First-principles data

At the r2SCAN meta-GGA level, orthorhombic HfSiO4 [Cmmm] shows a conduction-band effective mass of 0.54 m_0.

According to RPBE, trigonal AlGaN2 [P3m1] (1/1 SL) has a volume per atom of 11.7 A^3/atom.

According to PET-OMat-S+D3(BJ) (machine-learned potential), monoclinic NaAgIn2Se4 [Pc] (2/2 SL) has a volume per atom of 28.9 A^3/atom.

At the GFN1-xTB (tight binding) level, trigonal MoWSSe3 [P3m1] (2/2 SL) shows a directionally averaged hole effective mass (harmonic mean) of 0.766 m_0.

According to DFT-LDA, tetragonal SnSi2GeO8 [P-4m2] (2/2 SL) has a directionally averaged hole effective mass (harmonic mean) of 2.304 m_0.

At the r2SCAN meta-GGA level, a free-standing 2D crystal of WS2 (bilayer, parallel stacking, S over S) shows a valence band maximum below the vacuum level of 5.70 eV.

According to PBE+D3(BJ), a sheet of VSSe (two layers, parallel, Se over Se) has a net magnetic moment μ of 0.16 μB per atom.

According to PBE+D3(BJ), a free-standing 2D crystal of BiSbSe3 (bilayer, 180° twist, Se on top of Se) has a bilayer binding energy of 0.220 J/m^2.

According to optB88-vdW, a free-standing 2D crystal of InGaSeTe (bilayer, parallel stacking, Te over In) (remark: doubtful) has a valence band maximum below the vacuum level of 5.87 eV.

According to r2SCAN meta-GGA, monoclinic Pd2SiGe [P21/c] (2/2 SL) has an average DOS within approximately ±0.4 eV of the Fermi level of 0.296 states/eV per atom.

According to DFT (PBEsol), antifluorite Na2O has a formation energy from the elements of -1.22 eV/atom. When it is measured, the formation enthalpy is -99.4 kcal/mol (anti-fluorite, 298 K).

According to rev-vdW-DF2, a free-standing 2D crystal of WSe2 (bilayer, parallel stacking, Se over Se) has a bilayer binding energy of 0.222 J/m^2.

According to HSE06 hybrid DFT, a sheet of Bi2Te3 (two layers, parallel, Te over Bi) has an electron affinity of 4.25 eV.

According to MACE-MPA-0 (machine-learned potential), orthorhombic BaSrZrSnO6 [Pmmm] (1/1 SL) has a volume per atom of 14.7 A^3/atom.

According to DFT (PBEsol), orthorhombic NaAgAu2O2 [Cmme] (2/2 SL) has a volume per atom of 17.8 A^3/atom.

According to DFT (PBEsol), tetragonal Si6GeCSn4 [P-4m2] (1/1 SL) has a D_calc of 4.473 g/cm3, a mean distance to the closest neighbouring atom of 2.407 Å, a cell parameter a of 3.969 Å, a c-axis length of 17.16 Å, an average nearest-neighbor distance around Ge (CN = 4) of 2.411 Å and an average nearest-neighbor distance around C (CN = 4) of 2.144 Å.